{"compound": "amorphous In-Zn oxide (In:Zn = 5:1)", "system": "In atom (bonded to 6 O at 2.04 to 2.42 Å), defect-free, quenched sample 1", "method": "r2SCAN with semicore states", "remark": "such values missed their lab check, which had only other elements; a learned potential made the glass", "¹¹⁵In nuclear quadrupole coupling constant (C_Q) [MHz]": 270}
{"compound": "amorphous phase of In-Ga-Zn-O with 5:1:6 cation stoichiometry", "system": "In atom (bonded to 5 O; 3.13 Å from the defect) at interstitial H (charge +1; as a hydroxyl; nearest metals Zn at 2.5 Å, In at 2.6 Å, In at 2.7 Å, In at 3.1 Å and Ga at 3.2 Å)", "method": "LAK on r2SCAN geometries", "remark": "such values missed their lab check, which had only other elements; a learned potential made the glass", "¹¹⁵In nuclear quadrupole coupling constant (C_Q) [MHz]": 144}